{"formula": "(111)-oriented Heusler Co2NbAl surface", "case": "terminated by Co over Al and, on the other side, terminated by Nb over Co", "xc": "r2SCAN", "average surface energy [J/m^2]": 2.99, "azimuthally averaged mean surface stress (tensile > 0) [N/m]": 3.4}
{"formula": "Ta2V3Si (tantalum vanadium silicide)", "sg": "P63/mmc, hexagonal", "case": "(10-10) face, terminated by 2 Si over 2 V and, on the other side, terminated by 2 V over Ta2V", "xc": "r2SCAN", "average surface energy [J/m^2]": 2.70, "azimuthally averaged mean surface stress (tensile > 0) [N/m]": 2.3}
{"formula": "URhIn intermetallic", "sg": "P-62m, hexagonal", "case": "(0001) face, terminated by Rh2In3 over U3Rh and, on the other side, terminated by U3Rh over Rh2In3", "xc": "r2SCAN", "average surface energy [J/m^2]": 1.39, "azimuthally averaged mean surface stress (tensile > 0) [N/m]": 1.2}
{"formula": "Hg2ZnTe3 (mercury zinc telluride)", "sg": "Cc, monoclinic", "case": "(110) face, terminated by Hg over Te and Hg and, on the other side, terminated by Te over Hg and Te", "xc": "r2SCAN+rVV10", "average surface energy [J/m^2]": 0.42, "azimuthally averaged mean surface stress (tensile > 0) [N/m]": 0.0}
{"formula": "Ba3FeIr2O9", "sg": "P63/mmc", "case": "(10-11) surface, ending in Fe over Ba2O6 and, on the other side, ending in BaO over BaO", "xc": "r2SCAN", "average surface energy [J/m^2]": 1.00, "azimuthally averaged mean surface stress (tensile > 0) [N/m]": 0.6}
{"formula": "Y3ZrZn4", "sg": "P4/mmm", "case": "(201) surface, ending in Y over Y, Zr and Y and, on the other side, ending in Zn over Zn, Zn and Zn", "xc": "r2SCAN", "average surface energy [J/m^2]": 1.50, "azimuthally averaged mean surface stress (tensile > 0) [N/m]": 0.9}
{"formula": "MgPd3Al2 intermetallic", "sg": "P4/mmm, tetragonal", "case": "(001) face, terminated by Pd over Al and, on the other side, terminated by Mg over Pd", "xc": "r2SCAN", "average surface energy [J/m^2]": 1.54, "azimuthally averaged mean surface stress (tensile > 0) [N/m]": 1.2}
{"formula": "Ti4CO5", "sg": "C2/m", "case": "(001) surface, ending in O over Ti and, on the other side, ending in O over O and Ti", "xc": "r2SCAN+U", "average surface energy [J/m^2]": 1.02, "azimuthally averaged mean surface stress (tensile > 0) [N/m]": -0.5}
{"formula": "Hf3NbO (hafnium niobium oxide)", "sg": "Pm-3m, cubic", "case": "(110) face, terminated by HfNbO over 2 Hf and, on the other side, terminated by 2 Hf over HfNbO", "xc": "r2SCAN", "average surface energy [J/m^2]": 2.26, "azimuthally averaged mean surface stress (tensile > 0) [N/m]": 2.0}
{"formula": "CaPd2P2 (calcium palladium phosphide)", "sg": "I4/mmm, tetragonal", "case": "(101) face, terminated by Ca over Pd and, on the other side, terminated by Pd over P", "xc": "r2SCAN", "average surface energy [J/m^2]": 1.05, "azimuthally averaged mean surface stress (tensile > 0) [N/m]": 0.9}
{"formula": "(100)-oriented full-Heusler ScPd2Sn surface", "case": "terminated by 2 Pd over ScSn and, on the other side, terminated by ScSn over 2 Pd", "xc": "r2SCAN", "average surface energy [J/m^2]": 1.43, "azimuthally averaged mean surface stress (tensile > 0) [N/m]": 1.9}
{"formula": "CuCo4GaS8 (copper cobalt gallium sulfide)", "sg": "F-43m, cubic", "case": "(100) face, terminated by half a plane of Cu over 2 S", "xc": "r2SCAN", "average surface energy [J/m^2]": 0.76, "E − E_VBM of occupied surface states [eV]": 0.28, "onset of empty surface states below the bulk CB edge [eV]": 0.13, "azimuthally averaged mean surface stress (tensile > 0) [N/m]": 0.2}